Calculated properties

half-Heusler ZrRuSb, one antimony and one zirconium atom with their lattice sites swapped, charge: 0 | DFT (r2SCAN) | formation energy of a close antisite pair: 1.00 eV
In(TeO$_{3}$)F in P2$_{1}$/c, one indium and one tellurium atom with their lattice sites swapped, charge: 0 | r²SCAN+rVV10 | formation energy of a close antisite pair: 1.66 eV
Bi$_{3}$SbO$_{7}$ in P$\bar{1}$, one bismuth and one antimony atom with their lattice sites swapped, charge: 0 | DFT (r2SCAN) | formation energy of a close antisite pair: 2.39 eV
ilmenite-type ZnSnO$_{3}$ in R$\bar{3}$, one tin and one zinc atom with their lattice sites swapped, charge: 0 | DFT (r2SCAN) | formation energy of a close antisite pair: -0.03 eV
Sm$_{2}$SCl$_{4}$ in C2/c, one chlorine and one sulfur atom with their lattice sites swapped, charge: 0 | DFT (r2SCAN) | formation energy of a close antisite pair: 0.78 eV
Mo$_{3}$B$_{2}$ in P4/mbm, one boron and one molybdenum atom with their lattice sites swapped, charge: 0 | DFT (r2SCAN) | formation energy of a close antisite pair: 7.04 eV
Y4In2O in P21/m, In and Y on each other's sites, charge: 0 | DFT (r2SCAN) (remark: ends as another defect, in which an exchanged atom lies far from the site that it was given) | formation energy of a close antisite pair: 2.88 eV
AgAl$_{3}$As$_{2}$Se$_{2}$ in P$\bar{4}$m2, one silver and one aluminum atom with their lattice sites swapped, charge: 0 | DFT (r2SCAN) | formation energy of a close antisite pair: 1.35 eV
MgCd$_{4}$S$_{5}$ in I$\bar{4}$, one cadmium and one magnesium atom with their lattice sites swapped, charge: 0 | r²SCAN+rVV10 | formation energy of a close antisite pair: 0.02 eV
YMgZn in P$\bar{6}$2m, one magnesium and one zinc atom with their lattice sites swapped, charge: 0 | DFT (r2SCAN) | formation energy of a close antisite pair: 0.70 eV
CoNi$_{3}$Si$_{8}$ in Pm$\bar{3}$m, one cobalt and one nickel atom with their lattice sites swapped, charge: 0 | DFT (r2SCAN) | formation energy of a close antisite pair: 0.07 eV
NiVO$_{4}$ in C2/m, one nickel and one vanadium atom with their lattice sites swapped, charge: 0 | r²SCAN+U | formation energy of a close antisite pair: 1.25 eV
InAlN$_{2}$ in Pmc2$_{1}$, one aluminum and one indium atom with their lattice sites swapped, charge: 0 | DFT (r2SCAN) | formation energy of a close antisite pair: 0.32 eV
CoSb$_{2}$O$_{6}$ in P4$_{2}$/mnm, one cobalt and one antimony atom with their lattice sites swapped, charge: 0 | r²SCAN+U | formation energy of a close antisite pair: 2.25 eV
Ti3P-type Nb3Si in P42/n, Nb and Si on each other's sites, charge: 0 | DFT (r2SCAN) | formation energy of a close antisite pair: 3.24 eV
CaFeO$_{2}$ in P$\bar{4}$2$_{1}$m, one calcium and one iron atom with their lattice sites swapped, charge: 0 | r²SCAN+U | formation energy of a close antisite pair: 1.85 eV
hexagonal perovskite Ba$_{5}$Nb$_{4}$O$_{15}$, one barium and one niobium atom with their lattice sites swapped, charge: 0 | DFT (r2SCAN) | formation energy of a close antisite pair: 4.36 eV
double perovskite Ba$_{2}$LuTaO$_{6}$, one lutetium and one tantalum atom with their lattice sites swapped, charge: 0 | DFT (r2SCAN) | formation energy of a close antisite pair: 1.61 eV
CuMg$_{2}$WO$_{6}$ in P2$_{1}$/c, one copper and one magnesium atom with their lattice sites swapped, charge: 0 | DFT (r2SCAN) | formation energy of a close antisite pair: 0.32 eV
Pb$_{3}$SnTe$_{4}$ in P4/mmm, one lead and one tin atom with their lattice sites swapped, charge: 0 | r²SCAN+rVV10 | formation energy of a close antisite pair: -0.02 eV
Ru3Al2B2 in Cmmm, Al and B on each other's sites, charge: 0 | DFT (r2SCAN) | formation energy of a close antisite pair: 2.13 eV
Nb$_{4}$BC$_{2}$ in Cmcm, one boron and one niobium atom with their lattice sites swapped, charge: 0 | DFT (r2SCAN) | formation energy of a close antisite pair: 9.09 eV
X1-La$_{2}$SiO$_{5}$, one lanthanum and one silicon atom with their lattice sites swapped, charge: 0 | DFT (r2SCAN) (remark: ends as another defect, in which an exchanged atom lies far from the site that it was given) | formation energy of a close antisite pair: 4.80 eV
ZrSe$_{3}$ in P2$_{1}$/m, one selenium and one zirconium atom with their lattice sites swapped, charge: 0 | r²SCAN+rVV10 (remark: ends as another defect, in which an exchanged atom lies far from the site that it was given) | formation energy of a close antisite pair: 3.56 eV